DFT results

| Crystal | Space group | Method | Result |
|---|---|---|---|
| CoPt2Cu | P4/mmm | HSE06 hybrid DFT | elastic constant C13 160.5 GPa; elastic constant C33 216.2 GPa; elastic constant C44 85.46 GPa; largest spin moment on one atom 2.506 μB; Poisson's ratio (Hill average) 0.343; longitudinal speed of sound in a polycrystal 4.215 km/s |
| CuIr₂Ta | I4/mmm, No. 139 | GGA-PBEsol | elastic constant C13 259.8 GPa; elastic constant C33 388.6 GPa; elastic constant C44 156.2 GPa; Drude plasma energy (mean over directions) 5.732 eV; Drude plasma energy (in the basal plane) 4.859 eV; Drude plasma energy (along c) 7.165 eV |
| Pd2CuAl | I4/mmm | GGA-PBEsol | elastic constant C13 164.7 GPa; elastic constant C33 209.6 GPa; elastic constant C44 101.3 GPa; Drude plasma energy (mean over directions) 6.942 eV; Drude plasma energy (in the basal plane) 5.882 eV; Drude plasma energy (along c) 8.683 eV |
| Ga₂ZnCa | R3̄m, No. 166 | HSE06 hybrid DFT | elastic constant C13 27.62 GPa; elastic constant C33 61.18 GPa; elastic constant C44 32.48 GPa; Poisson's ratio (Hill average) 0.229; longitudinal speed of sound in a polycrystal 4.375 km/s; transverse speed of sound in a polycrystal 2.593 km/s |
| HgNaKTe₂ | I4̄m2, No. 119 | WC | elastic constant C13 13.36 GPa; elastic constant C33 42.64 GPa; elastic constant C44 3.52 GPa; Poisson's ratio (Hill average) 0.346 |
| Ti2InZn | P4/mmm | GGA-PBEsol | elastic constant C13 89.91 GPa; elastic constant C33 165.8 GPa; elastic constant C44 89.53 GPa; Drude plasma energy (mean over directions) 3.577 eV; Drude plasma energy (in the basal plane) 4.012 eV; Drude plasma energy (along c) 2.488 eV |
| Sr₂H₂BrI | P4mm, No. 99 | HSE06 hybrid DFT | elastic constant C13 15.38 GPa; elastic constant C33 12.70 GPa; elastic constant C44 15.48 GPa; Poisson's ratio (Hill average) 0.212; longitudinal speed of sound in a polycrystal 2.920 km/s; transverse speed of sound in a polycrystal 1.764 km/s |
| AlCo₂FeC | P4/mmm, No. 123 | GGA-PBEsol | elastic constant C13 125.3 GPa; elastic constant C33 520.4 GPa; elastic constant C44 121.3 GPa; largest spin moment on one atom 0.388 μB; Poisson's ratio (Hill average) 0.266; longitudinal speed of sound in a polycrystal 7.932 km/s |
| Mg₄BeSSe₄ | R3m, No. 160 | HSE06 hybrid DFT | elastic constant C13 35.37 GPa; elastic constant C33 106.4 GPa; elastic constant C44 16.04 GPa; Poisson's ratio (Hill average) 0.338; longitudinal speed of sound in a polycrystal 5.044 km/s; transverse speed of sound in a polycrystal 2.493 km/s |
| Ti2Ru3P2 | R3m | GGA-PBEsol | elastic constant C13 174.9 GPa; elastic constant C33 323.5 GPa; elastic constant C44 77.77 GPa; Poisson's ratio (Hill average) 0.335; longitudinal speed of sound in a polycrystal 6.630 km/s; transverse speed of sound in a polycrystal 3.304 km/s |
| BaSrBiI | R3m | optB88-vdW | elastic constant C13 15.21 GPa; elastic constant C33 30.03 GPa; elastic constant C44 15.01 GPa; Poisson's ratio (Hill average) 0.256; longitudinal speed of sound in a polycrystal 2.766 km/s; transverse speed of sound in a polycrystal 1.585 km/s |
| PbSc₂Sb | R3̄m, No. 166 | HSE06 hybrid DFT | elastic constant C13 53.35 GPa; elastic constant C33 102.8 GPa; elastic constant C44 46.60 GPa; Poisson's ratio (Hill average) 0.330; longitudinal speed of sound in a polycrystal 3.812 km/s; transverse speed of sound in a polycrystal 1.919 km/s |
| strontium zinc oxide | P3₁21, No. 152 | GGA-PBEsol | elastic constant C13 73.88 GPa; elastic constant C33 131.9 GPa; elastic constant C44 32.52 GPa; Poisson's ratio (Hill average) 0.362; longitudinal speed of sound in a polycrystal 5.251 km/s; transverse speed of sound in a polycrystal 2.439 km/s |
| BaLi₄Sb₂ | R3̄m, No. 166 | GGA-PBEsol | elastic constant C13 9.98 GPa; elastic constant C33 67.84 GPa; elastic constant C44 18.34 GPa; Poisson's ratio (Hill average) 0.188; longitudinal speed of sound in a polycrystal 3.966 km/s; transverse speed of sound in a polycrystal 2.458 km/s |
| ZrHfCN | P4/mmm, No. 123 | GGA-PBEsol | elastic constant C13 105.1 GPa; elastic constant C33 590.1 GPa; elastic constant C44 173.0 GPa; Poisson's ratio (Hill average) 0.203; longitudinal speed of sound in a polycrystal 7.161 km/s; transverse speed of sound in a polycrystal 4.370 km/s |
| Sn2TiSiO6 | R3 | rVV10 | elastic constant C13 14.28 GPa; elastic constant C33 28.29 GPa; elastic constant C44 15.47 GPa; Poisson's ratio (Hill average) 0.231 |